Calculated properties

orthorhombic ZrSbSe (Immm); r²SCAN+rVV10; modulus of rigidity 53 GPa; Young modulus 132 GPa
tetragonal Gd₂OsAg (P4/mmm); DFT-r2SCAN; D_calc 11.38 g/cm^3; energy above the convex hull of competing phases 4 meV atom⁻¹; cohesive energy 5.00 eV per atom; Fermi-level density of states 0.49 per eV per atom